DFT results

hydroxylated α-cristobalite SiO2(101) (single silanols, 4.9 OH/nm²), C atom (in C8H23N4Ta; bonded to 2 H and N) of the adsorbed product of the step O-Ta(NMe2)4* + H → O-Ta(NMe2)3(NMeCH2)* + H2 (earlier: Ta(NMe2)5 binds at O-H and loses NMe2 as HNMe2), coverage = 0.61/nm2 by HSE06 ΔSCF on r²SCAN+rVV10 geometries (remark: its lab check passed, but had no case like this; the product may have lower forms) → core-level C 1s binding energy (from the vacuum level of the adsorbate-free surface, calibrated to one measured line) 289.89 eV
hydroxylated monoclinic HfO2(001) surface (7.6 bridging OH/nm²), C atom (bonded to 3 F and C; C-F 1.33 to 1.37 Å, C-C 1.53 Å) of intact adsorbed hexafluoroacetylacetone (enol), coverage = 0.95/nm2 by r²SCAN ΔSCF on r²SCAN+rVV10 geometries (remark: its lab check passed, but had no case like this; at best metastable, as a reacted form is lower) → core-level C 1s binding energy (from the vacuum level of the adsorbate-free surface, calibrated to one measured line) 297.24 eV